Simulation summary

An ordered monolayer of the phosphonic acid C4H11O3P (R-PO(OH)2 → RPO3H* + ½ H2, R = butyl) on bare WC(0001), ending in W (coverage 3.9 molecules nm⁻², 2 per surface cell) was studied in rev-vdW-DF2 (remark: not checked against measurements), where its average reaction energy per adsorbate (uncoated surface and gas as reference, negative = favourable) equals -3.00 eV, its areal reaction energy ΔE/A (uncoated surface and gas as reference, ΔE < 0 favorable) equals -11.7 eV/nm² and its φ (uncoated substrate) equals 5.12 eV.
An ordered monolayer of the thiol C11H25NS (R-SH → RS* + ½ H2, R = 11-aminoundecyl) on clean Pt(111) (coverage 4.28 molecules nm⁻², 2 per surface cell) was studied in BEEF-vdW on rev-vdW-DF2 geometries (remark: not checked against measurements), where its average reaction energy per adsorbate (uncoated surface and gas as reference, negative = favourable) equals -1.80 eV and its φ (uncoated substrate) equals 5.92 eV.
An ordered monolayer of the alcohol C8H18O (R-OH → RO* + H*, R = octyl, H* on a surface anion) on bare tetragonal SrTiO3(001), TiO2-ended (4.95 molecules per nm², 3 per cell) was studied in BEEF-vdW on rev-vdW-DF2 geometries (remark: not checked against measurements), where its average reaction energy per adsorbate (uncoated surface and gas as reference, negative = favourable) equals -1.56 eV.
An ordered monolayer of the phosphonic acid C2H7O3P (R-PO(OH)2 → RPO3H* + ½ H2, R = ethyl) on bare Ir(111) (3.93 molecules per nm², 1 per cell) was studied in optB88-vdW on rev-vdW-DF2 geometries (remark: not checked against measurements; a thicker slab probably binds a little more strongly), where its average reaction energy per adsorbate (uncoated surface and gas as reference, negative = favourable) equals -1.59 eV.
Within optB88-vdW on rev-vdW-DF2 geometries, an ordered monolayer of the thiol C6H6S (R-SH → RS* + ½ H2, R = phenyl) on bare TiC(100) (4.29 molecules per nm², 2 per cell) (remark: not checked against measurements) is found to have an average reaction energy per adsorbate (uncoated surface and gas as reference, negative = favourable) of -1.09 eV.
Within optB88-vdW on rev-vdW-DF2 geometries, an ordered monolayer of the phosphonic acid C11H26NO3P (R-PO(OH)2 → RPO3H* + ½ H2, R = 11-aminoundecyl) on pristine (100) face of TiN (coverage 3.2 molecules nm⁻², 2 per surface cell) (remark: not checked against measurements) is found to have an average reaction energy per adsorbate (uncoated surface and gas as reference, negative = favourable) of -4.49 eV.
Within BEEF-vdW on rev-vdW-DF2 geometries, an ordered monolayer of the aminosilane C14H16F17NSi (O-H* + R-SiMe2(NMe2) → O-SiMe2R* + HNMe2, R = 1H,1H,2H,2H-perfluorodecyl) on α-quartz SiO2(10-10) with 7.6 vicinal silanols per nm² (coverage 2.55 molecules nm⁻², 2 per surface cell) (remark: not checked against measurements) is found to have an average reaction energy per adsorbate (uncoated surface and gas as reference, negative = favourable) of -1.27 eV.
An ordered monolayer of the thiol C12H26S (R-SH → RS* + ½ H2, R = dodecyl) on bare Pd(111) (4.36 molecules per nm², 2 per cell) was studied in optB88-vdW on rev-vdW-DF2 geometries (remark: not checked against measurements; r2SCAN+rVV10's magnetism here may be an artefact), where its average reaction energy per adsorbate (uncoated surface and gas as reference, negative = favourable) equals -2.88 eV.